amorphous SiO2 with 4.1 OH per nm², carrying the product of O-H* + Mo(PhEt)2 → O-Mo(PhEt)(PhEt·H)*, reaction Mo(PhEt)(PhEt·H)* + H2 → MoH(PhEt)* + PhEt·H2, 1.45 nm² cell / r2SCAN+rVV10 (remark: not checked against measurements; a lower path may exist; one patch of a glass that a learned potential made; the precursor's own reaction is doubtful; the slab has a lower form) / activation energy Ea referenced to the adsorbed state: 0.87 eV / ETS relative to the separated reactants: 0.79 eV
otherwise passivated Si(001)-(2×1):Cl surface, reaction Ge2H6(g) → Ge2H5* + H* (dissociative adsorption) at the two atoms of one dimer (bare Si and bare Si), in-plane supercell area of 2.36 nm² / rev-vdW-DF2//r2SCAN+rVV10 (remark: r2SCAN+rVV10 missed its lab check on barriers) / forward barrier from the adsorbed state: 0.30 eV / TS energy relative to isolated reactants: -0.49 eV / reverse barrier: 2.05 eV